DFT results

r2SCAN run on La2AsTe in R3m finished: V/N = 32.2 Å³/atom
rVV10 run on lithium zirconium iodide (Li2ZrI6) in R-3 finished: V/N = 34.0 Å³/atom
HSE06+D3 run on CuC4N3 in Ima2 finished: V/N = 14.7 Å³/atom
r2SCAN run on cadmium lead sulfide (CdPb2S3) in Immm, (001) in-plane biaxial strain of -1.6% finished: V/N = 24.1 Å³/atom
r²SCAN+SOC run on tin lead silicide (Sn2PbSi) in P-6m2 finished: V/N = 32.4 Å³/atom
BEEF-vdW run on hafnium zirconium germanide (HfZrGe) in P4/nmm finished: V/N = 19.9 Å³/atom
MACE-MPA-0 (machine-learned potential) run on BaSrSb2As2 in Pm finished: V/N = 31.3 Å³/atom
optB88-vdW run on InGa3As2Sb2 in Amm2, P = 4 GPa finished: V/N = 26.3 Å³/atom